{"formula": "B6C3SeS2", "case": "sheet", "xc": "DFT (PBEsol)", "unit-cell parameter a [Å]": 4.981, "geometric thickness (center to center of the outermost atoms) [Å]": 2.870}
{"formula": "SnGe4SeTe4", "sg": "Cm", "case": "neutral Se-on-Te antisite (site 2 of 4), 30-atom cell", "xc": "rVV10", "average outward displacement of the defect's nearest neighbors [Å]": -0.138, "largest host-atom relaxation distance [Å]": 0.141}
{"formula": "chalcopyrite SnBeP2", "xc": "DFT (PBE)", "calculated energy gap [eV]": 0.9}
{"formula": "chalcopyrite CuGaSe2", "sg": "I-42d", "xc": "hybrid DFT (HSE06)", "calculated energy gap [eV]": 1.1, "experiment": "band gap = 1.7 eV (chalcopyrite)"}
{"formula": "(1 1 0)-oriented Pt2LaSi2 surface", "sg": "P4/nmm", "case": "film thickness 6.4 Å", "xc": "DFT (PBEsol)", "surface energy σ [J m⁻²]": 1.5}
{"formula": "BiSnSbTe4", "sg": "R3m", "case": "sheet, 2-layer stack", "xc": "rev-vdW-DF2", "remark": "doubtful", "electron affinity (EA) [eV]": 4.6}
{"formula": "(1 1 0)-oriented SnSe2 surface", "sg": "I-42d", "case": "film thickness 8.9 Å", "xc": "DFT (PBE)", "calculated energy gap [eV]": 1.3, "experiment": "bulk SnSe2 (CdI2 type (C6), P-3m1): band gap = 1.0 eV (indirect)"}
{"formula": "(11-20)-oriented wurtzite GaN surface", "case": "film thickness 8.0 Å", "xc": "Stillinger-Weber (force field)", "surface energy σ [J m⁻²]": 2.4}
{"formula": "(11-20)-oriented Ti2Hf2CN3 surface", "sg": "R-3m", "case": "film thickness 4.7 Å", "xc": "DFT (PBE)", "density of states within about 0.2 eV of the Fermi energy [states/eV per atom]": 0.541}
{"formula": "HfBaO2", "sg": "R3m", "xc": "DFT (PBE)", "⟨v_F⟩ [10⁵ m/s]": 1.928}
{"formula": "SnMn3", "sg": "P63/mmc", "xc": "DFT (PBEsol)", "volume [A^3/atom]": 13}
{"formula": "AlGa4As5", "sg": "Cm", "xc": "MACE-MPA-0 (machine-learned potential)", "formation energy from the elements [eV/atom]": -0.4}
{"formula": "GeSi2N4", "sg": "P21/m", "case": "O substituting for N (site 3 of 4), 1 in 16", "xc": "DFT (PBEsol)", "unit-cell parameter a [Å]": 7.872, "lattice constant b [Å]": 2.969, "c-axis lattice parameter [Å]": 7.854, "doped-site bond distance d_avg, averaged over the 3 nearest neighbours [Å]": 1.894, "change in cell volume per atom [%]": 2.018}
{"formula": "(1 1 0)-oriented orthorhombic VCrO4 surface", "sg": "Cmcm", "case": "film thickness 4.6 Å", "xc": "DFT (PBE)", "ionization energy [eV]": 6.6}
{"formula": "TiZrSe4", "sg": "P2/m", "case": "Se-site Bi (Bi_Se) (next to 2 Ti and 1 Zr), doped with 6.25% bismuth and biaxially strained by -1.5% in the (100) plane", "xc": "DFT (LDA)", "density of states within about 0.4 eV of the Fermi energy [states/eV per atom]": 0.409}
{"formula": "MoHfCN", "sg": "P3m1", "case": "neutral Hf-on-Mo antisite defect (Hf_Mo), 36-atom simulation cell, with respect to the elemental phases", "xc": "DFT (PBEsol)", "defect formation enthalpy ΔH_f [eV]": -0.2}